compound  case  functional  remark  result
phosphorus at a coherent Σ3 (111)[1-10] twin boundary in face-centered cubic rhodium  substituting for Rh, 3.2 solute atoms per nm²  r2SCAN + Landauer transport  this method missed its lab check on pure metals' clean boundaries; may not be converged  ΔRA relative to the clean boundary 0.22 fΩ m²; areal resistance 0.293 fΩ m²; average electron reflection coefficient 39.4 %; Landauer conductance per unit area 1.342 ×10¹⁵ S/m²
Ni at the (310)[001] Σ5 STGB of bcc Mo  substituting for Mo, 6.37 solute atoms per nm²  LAK + Landauer transport  the same calculation in r2SCAN missed its lab check on pure metals' clean boundaries; the solute changed the boundary's structure  ΔRA relative to the clean boundary 0.268 fΩ m²; areal resistance 0.971 fΩ m²; average electron reflection coefficient 53.5 %; Landauer conductance per unit area 0.5510 ×10¹⁵ S/m²
C_i at the asymmetric Σ17 61.9° (1 -5 5)/(-7 -1 1) GB in fluorite CoSi2  site ranked 14 of 107 from the most stable by a learned potential, 0.99 solute atoms per nm²  PBEsol + Landauer transport  the same calculation in r2SCAN missed its lab check on pure metals' clean boundaries; may not be converged  ΔRA relative to the clean boundary -0.22 fΩ m²; areal resistance 2.64 fΩ m²; average probability that an electron coming from the (1 -5 5) grain is reflected 68.1 %; average probability that an electron coming from the (-7 -1 1) grain is reflected 67.8 %; Landauer conductance per unit area 0.2575 ×10¹⁵ S/m²
(110) twin grain boundary in MnP-type NiSi decorated with interstitial B atoms  1.47 solute atoms per nm²  LAK + Landauer transport  the same calculation in r2SCAN missed its lab check on pure metals' clean boundaries; may not be converged  ΔRA relative to the clean boundary 0.050 fΩ m²; areal resistance 1.24 fΩ m²; average electron reflection coefficient 42.6 %; Landauer conductance per unit area 0.3441 ×10¹⁵ S/m²
Ag at the Σ5 (210)[001] symmetric tilt grain boundary in fcc Cu  substituting for Cu, 1.17 solute atoms per nm²  LAK + Landauer transport  the same calculation in r2SCAN missed its lab check on pure metals' clean boundaries  ΔRA relative to the clean boundary 0.016 fΩ m²; areal resistance 0.162 fΩ m²; average electron reflection coefficient 15.7 %; Landauer conductance per unit area 0.9728 ×10¹⁵ S/m²
interstitial H at the (10 -6 -4 1)/(8 -6 -2 -9) asymmetric grain boundary (70°) of hcp Ru  site ranked 1 of 112 from the most stable by a learned potential, 0.99 solute atoms per nm²  PBEsol + Landauer transport  the same calculation in r2SCAN missed its lab check on pure metals' clean boundaries  ΔRA relative to the clean boundary 0.008 fΩ m²; areal resistance 0.771 fΩ m²; average probability that an electron coming from the (10 -6 -4 1) grain is reflected 51.8 %; average probability that an electron coming from the (8 -6 -2 -9) grain is reflected 57.7 %; Landauer conductance per unit area 0.7103 ×10¹⁵ S/m²
Sc substituting for Al at the Σ3 (112)[1-10] symmetric tilt grain boundary in L12 Al3Sc  0.61 solute atoms per nm²  r2SCAN + Landauer transport  this method missed its lab check on pure metals' clean boundaries; may not be converged  ΔRA relative to the clean boundary 0.010 fΩ m²; areal resistance 1.79 fΩ m²; average electron reflection coefficient 50.2 %; Landauer conductance per unit area 0.2802 ×10¹⁵ S/m²
Cl substituting for Al at the Σ9 (221)[1-10] symmetric tilt grain boundary in CsCl-type NiAl  4.06 solute atoms per nm²  r2SCAN + Landauer transport  this method missed its lab check on pure metals' clean boundaries; a lower structure may exist; may not be converged  ΔRA relative to the clean boundary 0.41 fΩ m²; areal resistance 1.53 fΩ m²; average electron reflection coefficient 61.8 %; Landauer conductance per unit area 0.4044 ×10¹⁵ S/m²
interstitial C atom at the asymmetrical (3 -4 0)/(2 -11 10) boundary of a Σ75 (52.2°) bicrystal of CsCl-type RuAl  site ranked 16 of 125 from the most stable by a learned potential, 0.75 solute atoms per nm²  r2SCAN + Landauer transport  this method missed its lab check on pure metals' clean boundaries  ΔRA relative to the clean boundary 0.171 fΩ m²; areal resistance 1.51 fΩ m²; average probability that an electron coming from the (3 -4 0) grain is reflected 67.2 %; average probability that an electron coming from the (2 -11 10) grain is reflected 67.3 %; Landauer conductance per unit area 0.4452 ×10¹⁵ S/m²
chlorine at a coherent Σ3 (111)[1-10] twin boundary in face-centered cubic iridium  substituting for Ir, 3.12 solute atoms per nm²  PBEsol+SOC + Landauer transport  the same calculation in r2SCAN missed its lab check on pure metals' clean boundaries; may not be converged  ΔRA relative to the clean boundary 0.26 fΩ m²; areal resistance 0.397 fΩ m²; average electron reflection coefficient 41.9 %; Landauer conductance per unit area 1.054 ×10¹⁵ S/m²
substitutional S (on Ti) at the (101) twin interface in Strukturbericht C54 TiSi2  1.24 solute atoms per nm², with a the shortest axis and c the longest  LAK + Landauer transport  the same calculation in r2SCAN missed its lab check on pure metals' clean boundaries; may not be converged  ΔRA relative to the clean boundary 0.492 fΩ m²; areal resistance 1.46 fΩ m²; average electron reflection coefficient 48.5 %; Landauer conductance per unit area 0.3331 ×10¹⁵ S/m²